First-principles data

Calculations on the Ru-Ni-Al compound RuNiAl<sub>2</sub> (space group P4/mmm, No. 123) (uniaxial strain ε = -1.5% along [100]) with r2SCAN meta-GGA yield an electronic DOS in a window of about ±0.2 eV centered on the Fermi energy of 0.333 states/eV per atom and an average electron speed at the Fermi level of 5.535 10⁵ m/s.
Calculations on In<sub>4</sub>PO<sub>4</sub>I (space group C2/m, No. 12) (constrained to the Bi<sub>4</sub>PO<sub>4</sub>I lattice) with r2SCAN+rVV10 yield an electronic DOS in a window of about ±0.2 eV centered on the Fermi energy of 0.225 states/eV per atom.
Calculations on C15 CaAl<sub>2</sub> (space group Fd-3m, No. 227) with LDA (VWN) yield an electronic DOS in a window of about ±0.2 eV centered on the Fermi energy of 0.465 states/eV per atom.
With rSCAN, we obtain for MoNaS₃ (space group Pm3̄m) (pressure: 1.5 GPa) an electronic DOS in a window of about ±0.2 eV centered on the Fermi energy of 0.499 states/eV per atom.
With DFT (PBE), we obtain for R8 Ge (space group R-3) (+2.4% biaxial strain in the (0001) plane, other dimensions held) (remark: doubtful: the average over energy may be far from the value at the Fermi level itself, and can even change the other way) an electronic DOS in a window of about ±0.2 eV centered on the Fermi energy of 0.150 states/eV per atom.
With DFT (PBEsol), we obtain for A15 Cr<sub>3</sub>Ir (uniaxial strain ε = +1.6% along [110]) an electronic DOS in a window of about ±0.2 eV centered on the Fermi energy of 1.494 states/eV per atom, an E<sub>strain</sub> of 2.617 meV per atom and an axial stress under uniaxial loading (tensile positive) of 4.335 GPa.
Calculations on In<sub>2</sub>GaTe<sub>2</sub>Se (space group Immm, No. 71) (uniaxial strain ε = -1.5% along [010]) with r2SCAN meta-GGA yield an electronic DOS in a window of about ±0.2 eV centered on the Fermi energy of 0.363 states/eV per atom, an E<sub>strain</sub> of 1.535 meV per atom and an axial stress under uniaxial loading (tensile positive) of -1.173 GPa.
Calculations on CdNi<sub>3</sub>O<sub>4</sub> (cadmium nickel oxide) (space group Pm-3m, No. 221) (+1% strain along [111], no Poisson relaxation) with DFT (PBE) yield an electronic DOS in a window of about ±0.2 eV centered on the Fermi energy of 0.214 states/eV per atom.
With r2SCAN meta-GGA, we obtain for the Be-Al compound BeAl (space group P-6m2, No. 187) (under 2 GPa pressure) an electronic DOS in a window of about ±0.2 eV centered on the Fermi energy of 0.368 states/eV per atom and an average electron speed at the Fermi level of 12.37 10⁵ m/s.
Calculations on TiTaNbN3 (space group Imm2) (+2.4% biaxial strain in the (010) plane) with DFT (PBE) yield an electronic DOS in a window of about ±0.2 eV centered on the Fermi energy of 0.350 states/eV per atom.
Calculations on Pb<sub>4</sub>C<sub>3</sub>Ge (space group Amm2, No. 38) with BLYP yield an electronic DOS in a window of about ±0.2 eV centered on the Fermi energy of 0.269 states/eV per atom.
Calculations on TiZr2N3 (space group P-3m1) with DFT (PBEsol) yield an electronic DOS in a window of about ±0.2 eV centered on the Fermi energy of 0.340 states/eV per atom.
Calculations on CaCu5-type LaNi5 (space group P6/mmm) with DFT (PBE) yield an electronic DOS in a window of about ±0.2 eV centered on the Fermi energy of 0.959 states/eV per atom, a spin polarisation near the Fermi level of -28.18 % and a highest spin moment of any atom of 0.343 μ_B.
With DFT (PBE), we obtain for InAlPSb (space group R3m, No. 160) (constrained to the InAlAsSb lattice) an electronic DOS in a window of about ±0.2 eV centered on the Fermi energy of 0.476 states/eV per atom.
With PBE+D3(BJ), we obtain for SnZrS2Se2 (space group P3m1) an electronic DOS in a window of about ±0.2 eV centered on the Fermi energy of 0.347 states/eV per atom.
Calculations on TiVGe<sub>4</sub> (titanium vanadium germanide) (space group F222, No. 22) (under biaxial strain of -2.4% in the (001) plane, other dimensions fixed) with r2SCAN meta-GGA yield an electronic DOS in a window of about ±0.2 eV centered on the Fermi energy of 0.347 states/eV per atom.
With DFT (PBEsol), we obtain for Nb4Ge3C (space group P-43m) an electronic DOS in a window of about ±0.2 eV centered on the Fermi energy of 0.755 states/eV per atom.
With DFT-LDA, we obtain for Y<sub>2</sub>GaP<sub>3</sub> (yttrium gallium phosphide) (space group P-6m2, No. 187) (constrained to the Sc<sub>2</sub>GaP<sub>3</sub> lattice) an electronic DOS in a window of about ±0.2 eV centered on the Fermi energy of 0.485 states/eV per atom.
Calculations on the Co-Ni compound CoNi (space group P4/mmm, No. 123) with DFT (PBEsol) yield an electronic DOS in a window of about ±0.2 eV centered on the Fermi energy of 1.187 states/eV per atom, a spin polarisation near the Fermi level of -72.52 % and a highest spin moment of any atom of 1.642 μ_B. Experimentally, CoNi (Fm-3m) has an ordered moment of 1.8 μB (for Co, neutron diffraction).
With PBE+SOC, we obtain for delta-WN (space group P-6m2, No. 187) (under biaxial strain of +1.6% in the (0001) plane, other dimensions fixed) an electronic DOS in a window of about ±0.2 eV centered on the Fermi energy of 0.553 states/eV per atom and an average electron speed at the Fermi level of 6.258 10⁵ m/s.
With DFT-LDA, we obtain for Ga<sub>4</sub>S<sub>3</sub>Te<sub>3</sub> (space group C2/m, No. 12) an electronic DOS in a window of about ±0.2 eV centered on the Fermi energy of 0.282 states/eV per atom.
With r2SCAN meta-GGA, we obtain for an isolated sheet of MoSnS<sub>2</sub>Se<sub>2</sub> (constrained to the ZrSnS<sub>2</sub>Se<sub>2</sub> lattice) (remark: doubtful) an electronic DOS in a window of about ±0.2 eV centered on the Fermi energy of 0.418 states/eV per atom.
Calculations on Hf<sub>6</sub>BSn<sub>2</sub> (space group P-62m, No. 189) (constrained to the Ti<sub>6</sub>BSn<sub>2</sub> lattice) with WC yield an electronic DOS in a window of about ±0.2 eV centered on the Fermi energy of 0.509 states/eV per atom.
Calculations on NbMoN<sub>2</sub> (niobium molybdenum nitride) (space group P6<sub>3</sub>/mmc, No. 194) with optB88-vdW yield an electronic DOS in a window of about ±0.2 eV centered on the Fermi energy of 0.335 states/eV per atom.